| formula | space group | experiment | functional | calculated Eg [eV] |
|---|---|---|---|---|
| CsYO2 | P63/mmc | - | HSE | 4.2 |
| Zn4FeScO7 | P3m1 | - | r2SCAN+U | 2.0 |
| KAg2SbS4 | I-42m, no. 121 | - | HSEsol | 1.5 |
| BaLu2F8 | C2/c | - | PBE0 | 9.6 |
| K2LiCoH6 | Fm-3m | - | HSE | 4.1 |
| sodium monosulfide | P63/mmc, no. 194 | - | HSE | 2.8 |
| AgF4 | R-3m, no. 166 | - | GGA-PBE | 0.0 |
| Ba2CuOsO6 | I4/mmm | - | r²SCAN | 0.0 |
| LuBi2O4Cl | P4/mmm | - | HSE | 2.5 |
| Na(ClO4)He4 | F-43m, no. 216 | - | PBE0 | 9.3 |
| germanium(IV) oxide | I-43m, no. 217 | GeO2 (rutile, P42/mnm): band gap 4.68 eV | HSE | 5.8 |
| MnP2O5F2 | C2, no. 5 | - | r2SCAN+U | 5.1 |
| Rb3LaBr6 | R3 | - | an optimally tuned hybrid with spin-orbit coupling | 7.9 |
| RbSr2Cl5 | I4/mcm, no. 140 | - | G0W0 with spin-orbit coupling | 8.4 |
| TlLuS2 | P-3m1 | - | HSE | 1.2 |
| KBOC | R3m, no. 160 | - | DD-r2SCANH | 9.2 |